DFT results

Bi2S2Se [Pnnm] was studied in HSE06, where its computed band gap equals 1.26 eV.
Within HSE06, BaGeAs2O8 [C2/m] ((001) in-plane biaxial strain of -0.8%) is found to have a computed band gap of 5.06 eV.
Within N12, AuCuGaAl [F-43m] is found to have a computed band gap of 0.00 eV.
Within PBEsol, Ta4Nb5 [P-3m1] is found to have a computed band gap of 0.00 eV.